Computed values

At the HISS level, CdHgZn2S4 [R3m] shows a theoretical lowest direct band-gap energy E$_{dir}$ of 2.078 eV.

At the r2SCAN meta-GGA level, In5AlAs3Bi3 [P3m1] (-3% uniaxial strain along [11-20]) (remark: doubtful: differences from other cells or methods may come from unequal k-meshes, smearings or other settings) shows a wavenumber of the lowest-lying optical phonon at the Brillouin zone centre (negative if imaginary) of 18.10 cm⁻¹.

At the HSE06 hybrid DFT level, Fr$_{2}$CuAgO$_{4}$ [No. 38] shows a wavenumber of the lowest-lying optical phonon at the Brillouin zone centre (negative if imaginary) of 38.76 cm⁻¹.

According to AM05, InGaB$_{2}$Sb$_{4}$ [No. 38] has an average volume per atom of 24.2 Å3/atom.

At the HSE12s level, V$_{2}$MoRh [No. 123] shows a DOS within ~0.2 eV of E$_{F}$ of 0.687 states/eV per atom and a mean carrier speed at the Fermi energy of 3.791 10⁵ m/s.

At the PBEsol+DMFT level, CdMnP [No. 129] shows a maximum long-time d-shell magnetic moment in the paramagnetic phase of 3.144 Bohr magnetons and a largest equal-time local magnetic moment of any d shell of 3.373 Bohr magnetons.

At the HSE06 hybrid DFT level, TiVW$_{2}$ [No. 65] (remark: without LO-TO splitting) shows a highest phonon wavenumber at q = 0 (without LO–TO splitting) of 256 cm⁻¹.

According to GGA-PBEsol, Cd4HgSeTe4 [I-4] (+2.4% uniaxial strain along [110]) has an average volume per atom of 33.1 Å3/atom.